According to r2SCAN+rVV10, Ag2WS4 (space group I-42m) has a ΔHf of -0.34 eV per atom.
At the r2SCAN level, AgHF2 (space group Pa-3) shows a ΔHf of -1.42 eV per atom.
At the r2SCAN+rVV10 level, CuIn2Al2F15 (space group P21/c) shows a ΔHf of -3.02 eV per atom.
According to r2SCAN, Mg8TiHg7 (space group Pmm2) has a ΔHf of -0.17 eV per atom.
According to r2SCAN, Ba3NiO5 (space group I4/mcm) has a ΔHf of -2.24 eV per atom.
At the HSE06+D3 level, Ag2Mo4S9 (space group P21) shows a ΔHf of -0.74 eV per atom.
At the r2SCAN level, Be4ZrN4 (space group P2/c) shows a ΔHf of -1.22 eV per atom.
According to HSEsol, AlSi2B4O5N4(OH) (space group P-1) has a ΔHf of -2.16 eV per atom.
At the r2SCAN level, Lu6V36C35 (space group C2/m) shows a ΔHf of -0.56 eV per atom.
According to r2SCAN+rVV10, Rb2Co3Ga13 (space group Pmma) has a ΔHf of -0.17 eV per atom.
At the r2SCAN+rVV10 level, HgF2 (space group P42/mnm) shows a ΔHf of -1.58 eV per atom. Measurements on HgF2 (Fm-3m) find a formation enthalpy of -405 kJ/mol (298 K).
At the r2SCAN+rVV10 level, CsY3Sc2Zr3N9 (space group P3m1) shows a ΔHf of -1.90 eV per atom.
According to r2SCAN, K3SrY2Sc6Ni6Bi7Se3 (space group R3m) has a ΔHf of -0.97 eV per atom.
At the r2SCAN+rVV10 level, BiInO2(OH)2 (space group Cm) shows a ΔHf of -1.33 eV per atom.
According to r2SCAN+rVV10, Rb5K2Ag8V5O20 (space group C2) has a ΔHf of -1.81 eV per atom.
At the r2SCAN+rVV10 level, NH4Mo6S12·3NH3 (space group P1) shows a ΔHf of -0.67 eV per atom.
According to r2SCAN, Ta2Nb4AuIn (space group Pmma) has a ΔHf of -0.03 eV per atom.
At the r2SCAN level, AgAu3Sc4O8 (space group P2/m) shows a ΔHf of -2.46 eV per atom.
According to r2SCAN+rVV10, CaScSb (space group P4/nmm) has a ΔHf of -0.97 eV per atom.
At the r2SCAN level, Ac3GeS2 (space group Immm) shows a ΔHf of -1.91 eV per atom.
At the r2SCAN level, Sr3VO4(AsO4) (space group R3) shows a ΔHf of -2.82 eV per atom.
According to r2SCAN+rVV10, BaLu2Hf4S12 (space group C2/m) has a ΔHf of -2.01 eV per atom.
According to r2SCAN, MgPd3Te4 (space group P-3m1) has a ΔHf of -0.45 eV per atom.
At the r2SCAN level, In8ZrRu(BO3)10 (space group P-1) shows a ΔHf of -2.31 eV per atom.